Calculated properties

Compound	Symmetry	Functional	Result
Hf3Zr3AlSb2	P-62m	r²SCAN	5s-projected electron count per Sb site in the occupied bands 1.4; Sb 5s-band center vs. E$_F$ (occupied states) -10.35 eV; 5p-projected electron count per Sb site in the occupied bands 3.7; Sb 5p-band center vs. E$_F$ (occupied states) -3.67 eV
Li4VBr6F	Cm	r2SCAN+U+rVV10	effective electron mass in the a direction 12 m0; electron m* (∥ b) 32 m0